Calculated properties

crystal; case; theory; remark; length of the shortest bond from fluorine to surface molybdenum [Å]; maximum bond length r_max(F–Mo_surf) [Å]; perpendicular height above the outermost heavy atom of the adsorbate-free substrate [Å]
O(2×1)/Mo(110) with threefold-hollow adsorption at θ_O = 0.5; "F atom (bonded to 3 Mo of the surface; one of 2 alike) of reacted XeF2 (split into Xe (with no bond to the surface) and 2 × F (on Mo)), 0.89 nm⁻² coverage"; r²SCAN+rVV10; other products may be lower; 2.10; 2.36; 0.3